Calculated properties

crystal	symmetry	system	method	result
Hf4ZnSnN2	P-6m2	-	BLYP	near-Fermi-level density of states (DOS, window half-width ≈ 0.4 eV) 0.361 states/eV per atom
TaMoN	P4/nmm	Mn substituting for Ta, 1 in 8	r²SCAN+rVV10	near-Fermi-level density of states (DOS, window half-width ≈ 0.4 eV) 0.281 states/eV per atom; DOS spin polarization near E_F 10.47 %; total magnetic moment per cell 4.176 μ_B; largest single-site spin moment (m_max) 3.956 μ_B
V-Pt-Zn compound VPt14Zn	#123	palladium substitutional on platinum (Pd_Pt) (site 1 of 5), substituted fraction x = 1/28	PBEsol	near-Fermi-level density of states (DOS, window half-width ≈ 0.4 eV) 1.078 states/eV per atom
Nb-Pt-Ni compound Nb2PtNi	#139	neutral niobium-site vacancy (VNb), 36 atoms/cell	HSE06	near-Fermi-level density of states (DOS, window half-width ≈ 0.4 eV) 0.617 states/eV per atom